With RPBE, we obtain for Zn diffusion along the Σ3(111)[1-10] symmetric tilt GB in fcc Rh (remark: the same calculation in r2SCAN missed its lab check) an energy of the segregated solute minus that at its most stable site in bulk Rh of -0.09 eV.